| Formula | Case | Theory | Average chromium–fluorine bond length [Å] | Mean Cr–OH bond distance [Å] | Average chromium–water bond length [Å] | Number of hydrogen bonds donated to outer-sphere water molecules | Hydrogen-bond number NHB (donor: outer waters, acceptor: solute) |
|---|---|---|---|---|---|---|---|
| aqueous [CrF₂(OH)₃(H₂O)]²⁻ ion | octahedral, quartet | B3LYP-D4/C-PCM with 12 explicit outer waters | 1.966 | 1.966 | 2.120 | 5 | 10 |